Computed values

Calculations on MgGa$_2$S$_2$Te$_2$ in C2 with HSE06 hybrid DFT yield a volume per atom of 27 Å³/atom.